Rb2H7P3O9 [P-1] was studied in r²SCAN, where its electrons per atom (filled shells, Rb 4p) equals 6.0, its band centre from the valence band top (filled shells, Rb 4p) equals -7.66 eV, its electrons per atom (filled shells, H 1s) equals 0.7, its band centre from the valence band top (filled shells, H 1s) equals -4.51 eV, its electrons per atom (filled shells, P 3p) equals 1.5 and its band centre from the valence band top (filled shells, P 3p) equals -4.79 eV.
Within r²SCAN, Ca6Tl5Sn [#65] is found to have an electrons per atom (filled shells, Tl 6s) of 1.7, a band centre from the Fermi level (filled shells, Tl 6s) of -6.64 eV, an electrons per atom (filled shells, Tl 6p) of 2.6, a band centre from the Fermi level (filled shells, Tl 6p) of -1.56 eV, an electrons per atom (filled shells, Sn 5s) of 1.7 and a band centre from the Fermi level (filled shells, Sn 5s) of -7.11 eV.
Within r²SCAN, RhPdCu6 [#123] is found to have an electrons per atom (filled shells, Rh 4d) of 8.7, a band centre from the Fermi level (filled shells, Rh 4d) of -2.10 eV, an electrons per atom (filled shells, Pd 4d) of 9.5, a band centre from the Fermi level (filled shells, Pd 4d) of -2.97 eV, an electrons per atom (filled shells, Cu 3d) of 9.8 and a band centre from the Fermi level (filled shells, Cu 3d) of -2.54 eV.
Within r²SCAN, Ca2Pd6Sn [#164] is found to have an electrons per atom (filled shells, Pd 4d) of 9.5, a band centre from the Fermi level (filled shells, Pd 4d) of -2.62 eV, an electrons per atom (filled shells, Sn 5s) of 1.4, a band centre from the Fermi level (filled shells, Sn 5s) of -8.09 eV, an electrons per atom (filled shells, Sn 5p) of 2.7 and a band centre from the Fermi level (filled shells, Sn 5p) of -3.71 eV.
Within r²SCAN, Sc2Mn3Co [#63] is found to have an electrons per atom (filled shells, Sc 3d) of 2.0, a band centre from the Fermi level (filled shells, Sc 3d) of -1.59 eV, an electrons per atom (filled shells, Mn 3d) of 5.7, a band centre from the Fermi level (filled shells, Mn 3d) of -2.83 eV, an electrons per atom (filled shells, Co 3d) of 7.9 and a band centre from the Fermi level (filled shells, Co 3d) of -1.73 eV.
Within r²SCAN, Sc4PdZnGa2 [R-3m] is found to have an electrons per atom (filled shells, Sc 3d) of 1.9, a band centre from the Fermi level (filled shells, Sc 3d) of -1.99 eV, an electrons per atom (filled shells, Pd 4d) of 9.3, a band centre from the Fermi level (filled shells, Pd 4d) of -3.59 eV, an electrons per atom (filled shells, Zn 3d) of 9.9 and a band centre from the Fermi level (filled shells, Zn 3d) of -7.51 eV.
Within r²SCAN, HfFeIrSn [#216] is found to have an electrons per atom (filled shells, Hf 5d) of 3.1, a band centre from the Fermi level (filled shells, Hf 5d) of -3.02 eV, an electrons per atom (filled shells, Fe 3d) of 7.0, a band centre from the Fermi level (filled shells, Fe 3d) of -1.71 eV, an electrons per atom (filled shells, Ir 5d) of 8.1 and a band centre from the Fermi level (filled shells, Ir 5d) of -3.30 eV.
Within r²SCAN, Pu2AsO2 [#164] is found to have an electrons per atom (filled shells, Pu 6d) of 1.7, a band centre from the Fermi level (filled shells, Pu 6d) of -4.26 eV, an electrons per atom (filled shells, Pu 5f) of 5.1, a band centre from the Fermi level (filled shells, Pu 5f) of -1.46 eV, an electrons per atom (filled shells, As 4s) of 1.4 and a band centre from the Fermi level (filled shells, As 4s) of -10.13 eV.
WSeS [#164] was studied in r2SCAN+rVV10, where its electrons per atom (filled shells, W 5d) equals 4.9, its band centre from the valence band top (filled shells, W 5d) equals -3.57 eV, its electrons per atom (filled shells, Se 4p) equals 4.2, its band centre from the valence band top (filled shells, Se 4p) equals -3.64 eV, its electrons per atom (filled shells, S 3p) equals 4.3 and its band centre from the valence band top (filled shells, S 3p) equals -4.36 eV.
LaAu2Zn4 [#65] was studied in r²SCAN, where its electrons per atom (filled shells, Zn 3d) equals 10 and its band centre from the Fermi level (filled shells, Zn 3d) equals -7.65 eV.
Cr5B2As [#140] was studied in r²SCAN, where its electrons per atom (filled shells, Cr 3d) equals 5.1, its band centre from the Fermi level (filled shells, Cr 3d) equals -2.61 eV, its electrons per atom (filled shells, B 2p) equals 2.6, its band centre from the Fermi level (filled shells, B 2p) equals -4.49 eV, its electrons per atom (filled shells, As 4s) equals 1.4 and its band centre from the Fermi level (filled shells, As 4s) equals -13.07 eV.
Sc6Ni2In [#71] was studied in r²SCAN, where its electrons per atom (filled shells, In 5p) equals 3.0 and its band centre from the Fermi level (filled shells, In 5p) equals -1.97 eV.
Sc2TeSe [#194] was studied in r²SCAN, where its electrons per atom (filled shells, Sc 3d) equals 2.0, its band centre from the Fermi level (filled shells, Sc 3d) equals -2.88 eV, its electrons per atom (filled shells, Te 5s) equals 1.7, its band centre from the Fermi level (filled shells, Te 5s) equals -12.60 eV, its electrons per atom (filled shells, Te 5p) equals 4.7 and its band centre from the Fermi level (filled shells, Te 5p) equals -4.20 eV.
Co2RhAl8 [#71] was studied in r²SCAN, where its electrons per atom (filled shells, Co 3d) equals 8.1, its band centre from the Fermi level (filled shells, Co 3d) equals -1.85 eV, its electrons per atom (filled shells, Rh 4d) equals 8.5, its band centre from the Fermi level (filled shells, Rh 4d) equals -3.47 eV, its electrons per atom (filled shells, Al 3p) equals 2.2 and its band centre from the Fermi level (filled shells, Al 3p) equals -4.55 eV.
BiCrO3 [#167] was studied in r2SCAN+U, where its electrons per atom (filled shells, Bi 6s) equals 1.8, its band centre from the valence band top (filled shells, Bi 6s) equals -9.19 eV, its electrons per atom (filled shells, Bi 6p) equals 1.3, its band centre from the valence band top (filled shells, Bi 6p) equals -4.54 eV, its electrons per atom (filled shells, Cr 3d) equals 4.1 and its band centre from the valence band top (filled shells, Cr 3d) equals -2.48 eV.
HfRhPdZn [I-4m2] was studied in r²SCAN, where its electrons per atom (filled shells, Zn 3d) equals 9.9 and its band centre from the Fermi level (filled shells, Zn 3d) equals -7.45 eV.